## BaCd₂Sb₂ (space group No. 164)
MS2 results
remark: doubtful
near-Fermi-level density of states (DOS, window half-width ≈ 0.2 eV): 0.034 states/eV per atom

## TaZrCN (space group No. 123), same cell size and shape as TaNbCN
PBEsol results
near-Fermi-level density of states (DOS, window half-width ≈ 0.2 eV): 0.298 states/eV per atom
mean Fermi speed: 9.376 10⁵ m/s